DFT results

## Bi3SbTe4S2 [Pm]
DFT-LDA results
mixing energy relative to Bi2Te2S and Sb2Te2S in the R-3m structure: 1.918 meV/atom

## BiSb3Te4S2 [Pm]
HSE06+D3(BJ) results
mixing energy relative to Bi2Te2S and Sb2Te2S in the R-3m structure: 2.562 meV/atom